DFT results

According to rev-vdW-DF2 on r2SCAN+rVV10 geometries, the reaction Si-O + NH3 → Si-NH2 + H-O of one molecule with one Si-O bond in borophosphosilicate glass (Si28B6P4O75, B:P:Si = 3:2:14) (scissile bond 1.63 Å, one site picked for a low-lying TS, Si reaction center bound to 4 O, departing O bound to 1 P and 1 Si at 151° from the scissile bond) (remark: not checked against measurements; the glass is a bond-switching model) has an energy of the molecule beside the bond before it reacts (relative to the free gas and the empty glass) of -0.52 eV.

According to HSE06 ΔSCF on r2SCAN geometries, an O atom (neighbours Zn at 1.87 Å (which has 4 O), Zn at 1.92 Å (4 O), In at 2.12 Å (5 O); 3.22 Å from the defect) at an O vacancy (charge +2; the missing O was bonded to 1 In, 1 Ga and 2 Zn; nearest metals Zn at 2.4 Å, Zn at 2.4 Å, Ga at 2.6 Å, Zn at 3.3 Å and Ga at 3.4 Å) in a-In–Ga–Zn–O with cation ratio In:Ga:Zn = 1:1:2 (remark: not checked against measurements; a learned potential made the glass; includes a lasting rearrangement of the glass; without the cell's charged background, about 0.2 eV higher per unit of positive charge) has a core-level O 1s binding-energy shift (relative to its element's mean in the defect-free film) of -0.96 eV.

At the HSE06 ΔSCF on r2SCAN+rVV10 geometries level, a surface Si atom (bonded to C and 2 Si, and to O of the adsorbate; 1.6 Å below the adsorbate-free surface's top heavy atom) beside reacted H2O2 (split into H2O (with no bond to the surface) and O (on Si)) on Si(111), with one CH3 on each top Si atom (coverage 0.87 per nm²) (remark: other products may be lower) shows a core-level Si 2p3/2 binding energy (from the vacuum level of the adsorbate-free surface, calibrated to one measured line) of 103.97 eV and a core-level Si 2p3/2 binding-energy shift (relative to the substrate's own line) of 0.82 eV.

At the a collision-limit estimate on CCSD(T)//PBE0-D3(BJ) level, the gas-phase reaction BH2(OEt) → BH(OEt) + H (remark: not checked against measurements) shows a log10 of an upper bound on the high-pressure rate constant in s⁻¹ (200 °C) of -31.2, a log10 of an upper bound on the high-pressure rate constant in s⁻¹ (300 °C) of -22.8 and a log10 of an upper bound on the high-pressure rate constant in s⁻¹ (400 °C) of -16.8.

According to r2SCAN+rVV10, antipolar orthorhombic (Pbca) HfO2 with Si on 18.8% of the cation sites (stress-free, one quasi-random Hf26Si6O64 cell) has a volume per cation site of 32.04 Å³.

According to HSE06, a copper atom occupying an aluminum lattice site (Cu_Al) in α-Al2O3 (charge +1, spin 1/2, about C1 symmetry, nucleus: O with 1 Cu at 1.89 Å and 3 Al at 1.90 to 2.03 Å, 1.89 Å from the atom with the most spin) has a principal ¹⁷O hyperfine value (smallest in size) of 9.96 MHz, a principal ¹⁷O hyperfine value (middle in size) of -10.5 MHz, a principal ¹⁷O hyperfine value (largest in size) of -11.8 MHz and a core-polarization part of the isotropic ¹⁷O hyperfine coupling of -6.41 MHz.

At the r2SCAN+rVV10//rev-vdW-DF2 level, scission of surface-bound SiH3SiHSiH3 into surface-bound SiH3SiH and SiH3 on the Co/Si termination of CoSi(100) (remark: the same calculation in rev-vdW-DF2 missed its lab check; the slab's lower magnetic state isn't used) shows an activation barrier from the adsorbed reactant of 1.00 eV.

According to DD-PBE0 on r2SCAN geometries, Co interstitial in a-InGaZnO4 (mean over the most stable site of each cell) (remark: not checked against measurements; a learned potential made the glass) has a transition level above valence band (+3/+2) of 1.38 eV.

At the r²SCAN level, polar orthorhombic (Pca21) ZrO2 ((001) film at -2% biaxial strain) (remark: not checked against measurements) shows a mean static permittivity (at fixed strain) of 24.0, a static permittivity normal to the film (at fixed strain) of 26.4, a mean optical permittivity of 5.05, a static permittivity along the long axis a (at fixed strain) of 20.6, a static permittivity along b (at fixed strain) of 25.0 and a static permittivity along the polar axis c (at fixed strain) of 26.4.

At the r2SCAN+rVV10 level, one Mo adatom on unsupported graphene with one missing C atom, under 2% biaxial tension (where the adatom comes to rest) shows a Bader charge of Mo of 1.23 e, a Hirshfeld moment of Mo of 1.74 μB, a net spin moment of 2 μB and a shortest Mo-C distance of 1.95 Å.

At the one-shot HSE06 on r2SCAN+rVV10 orbitals and geometries level, a wurtzite GaN (0001) slab model (space group P63mc, 3 cation layers, no substrate) ((2×2) surface cell of 35 Å², F⁻ added to the positive face and H⁺ to the negative face, 3 of each) (remark: not checked against measurements; rough, as the bare film leaves this phase) shows an energy change from the bare film (per pair of charges put on the faces, taking up HF, negative if favorable) of -2.310 eV.

At the r²SCAN level, P at the symmetric [1-100] tilt grain boundary with (11-21) boundary plane in hcp Ru (substitutional at the most open Ru site, one solute per 0.84 nm²) (remark: this method missed its lab check) shows a segregation energy from a substitutional site in bulk Ru (negative if bound) of -1.16 eV.

At the optB88-vdW//rev-vdW-DF2 level, the reaction Cu(dmap)2* → Cu(CH3N(CH3)CH2CH(CH2)O)(dmap)* + H* on Al-terminated θ-CuAl2(001) precovered with 5.5 CH3 per nm² (1.83 nm² cell, dmap: 1-dimethylamino-2-propoxide) (remark: the same calculation in rev-vdW-DF2 missed its lab check on clean surfaces' barriers; the surface itself rearranges; the layer rearranges into a higher form than its reference, and a lower one may exist) shows an activation barrier from the adsorbed reactant of 1.70 eV and an energy of the transition state relative to the gas-phase reactant of -2.26 eV.

At the r²SCAN level, O interstitial in 3:1:2 (In:Ga:Zn) amorphous In-Ga-Zn oxide (site with a peroxide configuration at q = 0, one O bonded to two In (2.15, 2.17 Å), the other to Zn (2.00 Å) and In (2.26 Å)) (remark: a learned potential made the glass; not checked against measurements, and a related check on crystals missed; a single hole may be bound too weakly; one site in one model) shows an effective correlation energy U of 0.03 eV.

At the r2SCAN+rVV10 level, anatase TiO2:Sr (1 Sr replacing Ti, 1 O vacancy, 12-formula-unit cell) (lowest-energy config. found, stress σ = 0, s.g. P1) (remark: not checked against measurements; the anatase cell is partly reconstructed) shows a mean bond length of Ti of 1.920 Å, a shortest bond of Ti of 1.743 Å, an effective coordination number of Ti of 5.3, a largest displacement of Ti from its ideal site of 0.90 Å, a mean bond length of Sr of 2.478 Å and a shortest bond of Sr of 2.290 Å.

According to PBE0-D3(BJ), gaseous Rh(acac)(C4H6) (C4H6: butadiene, acac: acetylacetonato) has a Rh-O distance (centre to ligand) of 2.033 Å, a shortest Rh-C distance (centre to ligand) of 2.066 Å, a longest Rh-C distance (centre to ligand) of 2.110 Å, an intrinsic atomic orbital charge on the central Rh of 0.67 e and a Bader charge on the central Rh of 0.72 e.